Computed values

Formula & Space group & System & Theory & Remark & Mean Fermi velocity [×10⁵ m/s] \\
\hline
Lu$_{2}$Ni$_{2}$In & Cmmm & r2SCAN-relaxed structure, c < a < b & r2SCAN + SOC & - & 5.94 \\
Heusler YPd$_{2}$Pb & - & relaxed using the r2SCAN functional & PBEsol & the lattice has imaginary phonons at 295 K in one or more functionals & 6.56 \\
Mo$_{3}$Pd$_{2}$N & P4$_{1}$32 & relaxed using the r2SCAN functional & LAK & - & 2.36 \\
TiCu2P & I41/amd & r2SCAN structure & r2SCAN & - & 3.47 \\
SrSn & Cmcm & r2SCAN-relaxed structure, c < a < b & r2SCAN & - & 5.30 \\
Li$_{2}$AgPb & F$\bar{4}$3m & relaxed using the r2SCAN functional & r2SCAN + SOC & - & 9.35 \\
TiPdGe & P-62m & r2SCAN structure & r2SCAN & - & 2.44 \\
Zr$_{3}$Cu$_{4}$Si$_{2}$ & P$\bar{6}$2m & relaxed using the r2SCAN functional & PBEsol & - & 2.63 \\
VIr$_{3}$ & Pm$\bar{3}$m & relaxed using the r2SCAN functional & r2SCAN & - & 6.85 \\
beta-LiAl & Fd$\bar{3}$m & relaxed using the r2SCAN functional & LAK & - & 5.18 \\
LiPt$_{2}$ & Fd$\bar{3}$m & relaxed using the r2SCAN functional & PBEsol & - & 7.86 \\
BaIrGe$_{3}$ & I4mm & relaxed using the r2SCAN functional & PBEsol & - & 6.20 \\
RhPb2 & I4/mcm & r2SCAN structure & PBEsol & - & 6.05 \\
LuNiC2 & Amm2 & r2SCAN structure, axes a < b < c & r2SCAN & the lattice has imaginary phonons at 295 K in one or more functionals & 4.95 \\
ordered PtCd$_{0.5}$Zn$_{0.5}$ & P4/mmm & relaxed using the r2SCAN functional & HSE06 & - & 14.1 \\
Y3Os & Pnma & r2SCAN structure, axes c < a < b & PBEsol & - & 2.41 \\
antiperovskite Y$_{3}$TlC & - & relaxed using the r2SCAN functional & r2SCAN + SOC & its Fermi surface is small, so slight doping could change this greatly & 2.13 \\
B2 LaZn & - & relaxed using the r2SCAN functional & LAK & the lattice has imaginary phonons at 295 K in one or more functionals & 5.52 \\
LuAlSi & Cmcm & at the r2SCAN equilibrium geometry, lattice constants ordered a < c < b & r2SCAN & - & 7.75 \\
MoZn7 & Fm-3m & r2SCAN structure & PBEsol & - & 5.70 \\
BaRhIn$_{2}$ & Cmcm & at the r2SCAN equilibrium geometry, lattice constants ordered a < c < b & PBEsol & - & 5.69 \\
NbS$_{3}$-HP & - & r2SCAN-relaxed structure, b < a < c & r2SCAN + SOC & without dispersion, so weakly bound layers or chains may lie too far apart & 4.83 \\
PbNbS2 & P63/mmc & r2SCAN structure & PBEsol & - & 8.55 \\
La$_{5}$B$_{2}$N$_{6}$ & C2/m & r2SCAN-relaxed structure, b < c < a & PBEsol & - & 4.50 \\
Hf$_{5}$Pd$_{9}$P$_{7}$ & Amm2 & at the r2SCAN equilibrium geometry, lattice constants ordered a < c < b & LAK & - & 2.60 \\
YZn$_{5}$ & P6/mmm & relaxed using the r2SCAN functional & r2SCAN + SOC & - & 8.22 \\
Li$_{2}$PdIn & F$\bar{4}$3m & relaxed using the r2SCAN functional & HSE06 & - & 11.1 \\
AuCu3-type YTl$_{3}$ & - & relaxed using the r2SCAN functional & PBEsol & - & 9.39 \\
orthorhombic PtBi$_{2}$ & - & r2SCAN-relaxed structure, a < b < c & LAK & without dispersion, so weakly bound layers or chains may lie too far apart & 5.50 \\
YZnSn & P6$_{3}$/mmc & relaxed using the r2SCAN functional & HSE06 & - & 6.21 \\
LaPd$_{2}$Al$_{2}$ & P4/nmm & relaxed using the r2SCAN functional & HSE06 & - & 5.59 \\
Nb$_{5}$Ga$_{4}$ & P6$_{3}$/mcm & relaxed using the r2SCAN functional & HSE06 & - & 4.40 \\